Computed values

| Crystal | Symmetry | System | Functional | Remark | Result |
|---|---|---|---|---|---|
| BeTe (110) [F-43m] on top of BN (0001) [P63/mmc] | - | - | r²SCAN+rVV10 | - | work of separation 0.235 J/m²; shortest distance across 3.54 Å; interface dipole 0.167 eV |
| NaNbO3/CaZr0.75Ti0.25O3 on CaZr0.75Ti0.25O3(001) | - | - | a dielectric-dependent hybrid+SOC | - | hole barrier from the first layer into the second 0.470 eV; theoretical first layer's gap 3.25 eV; theoretical second layer's gap 4.99 eV |
| GaAs (110) [F-43m]/YScO3 (001) [Pnma] | - | - | r²SCAN+rVV10 with HSE06 band edges | - | valence offset (film less substrate) 2.65 eV; conduction offset (film less substrate) -2.34 eV |
| BaSnO3 (100) [Pm-3m]/WSe2 (0001) [P63/mmc] | - | - | r²SCAN+rVV10 with HSE06 band edges | - | valence offset (film less substrate) -1.22 eV; conduction offset (film less substrate) -0.0529 eV |
| MoN (10-10) [P63mc] on top of HoHg (100) [Pm-3m] | - | - | r²SCAN+rVV10 | - | work of separation 3.64 J/m²; shortest distance across 2.24 Å; contact potential 0.835 eV |
| BaNb7O9 (001) [P4/mmm]/BiCuS2 (001) [Pnma] interface | - | - | r²SCAN+rVV10 with HSE06 band edges | this method failed a lab check: a barrier's change between two metals on one substrate | electron barrier 0.0850 eV; hole barrier 1.12 eV |
| I4/mmm HfH2(112) on R-3 TiNb3O6(11-20) | - | - | r²SCAN+rVV10 with HSE06 band edges | this method failed a lab check: a barrier's change between two metals on one substrate | electron barrier 0.464 eV; hole barrier 0.884 eV |
| AgIn5Se8 (001) [P-42m]/SrZrO3 (010) [Pnma] | - | - | r²SCAN+rVV10 with HSE06 band edges | - | valence offset (film less substrate) 0.476 eV; conduction offset (film less substrate) -3.65 eV |
| Fm-3m SrS(100) on R-3m Bi2Se3(0001) | - | - | r²SCAN+rVV10 | - | work of separation 0.318 J/m²; shortest distance across 3.34 Å; interface dipole -0.423 eV |
| P4/mmm MnPt(001) on I-4 ZnGa2Se4(100) | - | - | r²SCAN+rVV10 with HSE06 band edges | this method failed a lab check: a barrier's change between two metals on one substrate | electron barrier 1.27 eV; hole barrier 1.16 eV |
| NiPS3 (001) [C2/m]/ZnO (11-20) [P63mc] | - | - | r²SCAN+rVV10 with HSE06 band edges | - | valence offset (film less substrate) -0.0816 eV; conduction offset (film less substrate) 0.390 eV |
| F-43m GaP(110) on I-42d MgGeP2(100) | - | - | r²SCAN+rVV10 with HSE06 band edges | - | valence offset (film less substrate) 0.0347 eV; conduction offset (film less substrate) 0.162 eV |
| CdSe (10-10) [P63mc] on top of UO2F2 (0001) [R-3m] | - | - | r²SCAN+rVV10 | - | work of separation 0.274 J/m²; shortest distance across 2.83 Å; interface dipole -0.554 eV |
| SnSe (100) [Pnma]/Cs2P3 (001) [Fmmm] | - | - | r²SCAN+rVV10 with HSE06 band edges | - | valence offset (film less substrate) -1.05 eV; conduction offset (film less substrate) -1.46 eV |
| TaAs2 (10-1) [C2/m] on top of Cu (111) [Fm-3m] | - | - | r²SCAN+rVV10 | - | work of separation 1.98 J/m²; shortest distance across 2.29 Å; contact potential 0.0314 eV |
| RbBr (110) [Fm-3m]/Sc2O3 (110) [Ia-3] | - | - | r²SCAN+rVV10 with HSE06 band edges | - | valence offset (film less substrate) -0.308 eV; conduction offset (film less substrate) -0.634 eV |
| In (101) [I4/mmm]/LaSF (101) [P4/nmm] interface, coincidence cell 3 | - | - | r²SCAN+rVV10 with HSE06 band edges | this method failed a lab check: a barrier's change between two metals on one substrate | electron barrier -0.0132 eV; hole barrier 2.37 eV |
| P-3m1 CaMg2Sb2(0001) on P63/mmc MoSe2(0001), fit 2 | - | - | r²SCAN+rVV10 | - | work of separation 0.423 J/m²; shortest distance across 2.83 Å; interface dipole -0.629 eV |
| Ti2C (100) [Fd-3m] on top of Au (100) [Fm-3m], coincidence cell 4 | - | - | r²SCAN+rVV10 | - | work of separation 3.73 J/m²; shortest distance across 2.23 Å; contact potential -0.950 eV |
| AlN (0001)B [P63mc]/MoTe2 (0001) [P63/mmc], coincidence cell 2 | - | - | r²SCAN+rVV10 with HSE06 band edges | - | valence offset (film less substrate) -0.690 eV; conduction offset (film less substrate) 3.75 eV |
| Mg2V2O7 (001) [P-1] on top of RbHoS2 (11-20) [R-3m] | - | - | r²SCAN+rVV10 | - | work of separation 0.828 J/m²; shortest distance across 2.20 Å; interface dipole 0.363 eV |
| I4/mmm Ba3In2O6(001) on Pm-3m BaZrO3(100) | - | - | r²SCAN+rVV10 with HSE06 band edges | - | valence offset (film less substrate) 0.521 eV; conduction offset (film less substrate) -2.04 eV |
| CuHfSiAs | P4/nmm, no. 129 | partner: Zn(0001), face: (1 1 0) | DFT (r2SCAN) | - | work of adhesion to Zn(0001) by r2SCAN 1.48 J/m²; wetting ratio with Zn(0001) by r2SCAN 1.902 |
| MoC (10-10) [P-6m2]/SrCuAs (10-10) [P63/mmc] interface | - | - | r²SCAN+rVV10 with HSE06 band edges | this method failed a lab check: a barrier's change between two metals on one substrate | electron barrier 0.601 eV; hole barrier -0.0763 eV |